KNa2AsO4 (I-42m), (100) surface, 8.6 Å film by DFT (LDA) => CBM depth below vacuum 3.13 eV
Bi₄SSe₅ (C2/m), sheet, 2-layer slab by HSE06@PBE => CBM depth below vacuum 4.93 eV
indium telluride InTe (R3m), sheet, 2-layer slab by revPBE+D3(BJ) (remark: doubtful) => CBM depth below vacuum 3.89 eV
gallium phosphide GaP, (110) face, film thickness 7.8 Å by HSE06@PBE => CBM depth below vacuum 3.86 eV; vs lab value: electron affinity 3.45 eV (single crystal, (110) face, cleaved surface, approximate preliminary value, photoemission)
In₃Ga₃Se₄Te₂ (Cm), sheet, 1 ML by HSE06@PBE => CBM depth below vacuum 3.76 eV
CSi7 (P3m1), (11-20) surface, 7.3 Å film by WC => CBM depth below vacuum 4.41 eV
GeBi₂Te₄ (R3̄m), sheet, 1 ML by optB86b-vdW => CBM depth below vacuum 4.32 eV
CSi₃ (R3m), (112̄0) face, film thickness 3.4 Å by PBE+D3 => CBM depth below vacuum 4.23 eV
hafnium zirconium tin sulfide HfZrSn₄S₁₂, sheet by HSEsol => CBM depth below vacuum 5.53 eV
lead tin oxide PbSnO₃ (Cmcm), (110) face, film thickness 9.3 Å by DFT-PBEsol => CBM depth below vacuum 3.88 eV
Sc3Ga2N5 (I4/mmm), (110) surface, 8.8 Å film by DFT (LDA) => CBM depth below vacuum 3.61 eV
ilmenite-type MgGeO3 (R-3), (11-20) surface, 7.4 Å film by DFT-PBE => CBM depth below vacuum 4.19 eV
hafnium zirconium sulfide HfZr₂S₆ (P3̄m1), (101̄0) face, film thickness 8.1 Å by DFT-HSE06 => CBM depth below vacuum 5.08 eV
lithium niobium bismuth oxide Li₂NbBiO₆ (R3̄), (112̄0) face, film thickness 10.5 Å by DFT-PBE => CBM depth below vacuum 6.33 eV
α-LiAlO₂, (112̄0) face, film thickness 7.1 Å by DFT-PBEsol => CBM depth below vacuum 2.47 eV
BiSbTe₃ (P2/m), sheet, 2-layer slab by DFT (LDA) => CBM depth below vacuum 4.61 eV
alpha-PbO2-type SnO₂ (Pbcn), (100) face, film thickness 7.2 Å by PBE+rVV10L => CBM depth below vacuum 6.76 eV; vs lab value: SnO2 (rutile, P42/mnm): electron affinity 4.5 eV (approximate, from conduction band minimum versus vacuum)
GaAl2Sb3 (P3m1), (11-20) surface, 8.8 Å film by HSE06@PBE => CBM depth below vacuum 3.78 eV
AlB₂N₃ (P3m1), (112̄0) face, film thickness 6.9 Å by DFT-PBEsol => CBM depth below vacuum 3.26 eV
Al2GaP2As (Imm2), (010) surface, 7.9 Å film by PBE0@PBE (remark: doubtful: the step to a band edge, which was taken from another method's bands, may not hold here) => CBM depth below vacuum 3.61 eV
Ga₂TeSe (P3m1), sheet, 1 ML by PBE+D3(BJ) (remark: doubtful) => CBM depth below vacuum 4.17 eV
β-Si3N4 (P63/m), (0001) surface, 7.3 Å film by revPBE+D3(BJ) => CBM depth below vacuum 3.67 eV; vs lab value: Si3N4 (amorphous): electron affinity 2 eV
Cd₂SeTe (P3m1), (112̄0) face, film thickness 11.3 Å by LAK => CBM depth below vacuum 3.98 eV
2H-SnS₂ (P3̄m1), sheet, 2-layer slab by DFT-HSE06 => CBM depth below vacuum 4.96 eV; vs lab value: SnS2 (P-3m1): electron affinity 4.16 eV (single crystal, 300 K, slight surface contamination, possible band bending, XPS and IPES)